Computed values

[DFT (PBEsol)] CoO in R3m, No. 160, under biaxial strain of -1% in the (0001) plane: a-axis lattice constant = 3.108 angstrom, unit cell dimension c = 7.514 angstrom, ρ_calc = 5.940 g cm⁻³, mean NN distance = 1.858 angstrom, distance from cobalt to the closest atom in its first coordination shell = 1.858 angstrom, longest Co–X distance (X = first-shell neighbor) = 1.907 angstrom [measured: unstrained CoO (cubic, Fm-3m): density 6.45 g/cm³ (298 K)]
[r2SCAN meta-GGA] ordered Sn₀.₂₅Ge₀.₂₅Si₀.₅O₂ in C2, No. 5, -1.6% uniaxial strain parallel to [100]: longest Si–X distance (X = first-shell neighbor) = 1.628 angstrom
[DFT (PBE)] LiZnF3 in Cmcm: calculated electronic band gap = 4.34 eV
[DFT (PBEsol)] AuCuIn₈ in C222, No. 21, -4.5% biaxial strain parallel to (001), zero out-of-plane strain (remark: doubtful): near-Fermi-level density of states (DOS, window half-width ≈ 0.2 eV) = 0.350 states/eV per atom, E(ε) − E(0) = 48.41 meV/atom
[DFT (PBE)] CuGaAsBr in I2₁2₁2₁, No. 24: atomic volume = 24.9 Å³/atom
[DFT (PBEsol)] CoMo₂ in Fmmm, No. 69: near-Fermi-level density of states (DOS, window half-width ≈ 0.2 eV) = 0.577 states/eV per atom, average electron speed at the Fermi level = 4.915 10⁵ m/s, modulus of rigidity (Hill average) = 85.05 GPa, E_Hill = 231.6 GPa, νH = 0.361, polycrystalline longitudinal sound velocity = 6.167 km/s
[DFT (PBE)] InTaS₂Se₂, 2D form (remark: doubtful): valence band maximum below the vacuum level = 5.64 eV
[PET-OMat-S (machine-learned potential)] TaSi₂C₃ in P3m1, No. 156: modulus of rigidity (Hill average) = 85.25 GPa, E_Hill = 223.5 GPa, C11 = 380.5 GPa, C12 = 90.23 GPa, C13 = 99.93 GPa, C33 = 435.8 GPa
[HSEsol] SnTeSe, 2D form (remark: doubtful: the step to a band edge, which was taken from another method's bands, may not hold here): calculated electronic band gap = 0.00 eV
[DFT (PBE)] Na₄AsBr in I4/mmm, No. 139, under biaxial strain of -2% in the (001) plane: atomic volume = 28.0 Å³/atom
[r2SCAN meta-GGA] ZrO₂ in C2/m, No. 12, with the lattice vectors of TiO₂ (remark: doubtful: a control may not isolate what it is meant to, or may not be quite as described): hole effective mass mh* harmonically averaged over directions = 3.606 m₀
[optB88-vdW] ordered Hf₀.₂₅Zr₀.₇₅O₂ in Cmmm, No. 65 (remark: doubtful): hole effective mass mh* harmonically averaged over directions = 0.723 m₀